First-principles data

ordered Sn0.5Si0.5F3 [P1] was studied in DFT-r2SCAN, where its formation energy equals -3.02 eV/atom. Ba2MgOsO6 [Fm-3m] was studied in DFT-r2SCAN, where its density equals 7.38 g/cm³, its energy above competing phases equals -48 meV/atom, its cohesive energy equals 5.56 eV/atom and its states at Fermi level equals 0.47 per eV per atom. ArAs2 [P63/mmc] was studied in r2SCAN+rVV10, where its net magnetic moment equals 0.00 μB/atom. Within r2SCAN+rVV10, TaNbCCl2 [R3m] is found to have a net magnetic moment of 0.00 μB/atom. TiCoBeAl [F-43m] (temperature: 300, doping: 20) was studied in DFT-r2SCAN, where its conductivity mass with 10²⁰ electrons per cm³ at 300 K equals 2.00 mₑ, its complexity factor with 10²⁰ electrons per cm³ at 300 K equals 3.4, its peak power factor with electrons at 300 K for 10 fs along the best axis equals 20.7 μW/(cm K²), its conductivity mass with 10²⁰ holes per cm³ at 300 K equals 1.16 mₑ, its complexity factor with 10²⁰ holes per cm³ at 300 K equals 10.4 and its peak power factor with holes at 300 K for 10 fs along the best axis equals 47.4 μW/(cm K²). Cs3In4Ga5 [I-4m2] was studied in r2SCAN with independent particles and r2SCAN's gap, at long wavelengths, where its long-wave birefringence by independent particles equals 0.457 and its long-wave refractive index by independent particles equals 5.30. NaIrS2 [P-3m1] was studied in r2SCAN+rVV10, where its lowest optical vibration at Γ equals 131 cm⁻¹ and its highest vibration at Γ, with the longitudinal shift equals 349 cm⁻¹. Within r2SCAN+rVV10, LuSbTe [P4/nmm] is found to have a width of the hyperbolic range of photon energy of 0.68 eV, a chroma C* of 12, a lightness L* of 64, a redness a* of 10, a yellowness b* of -6 and a least plasma energy over polarisations of 1.16 eV.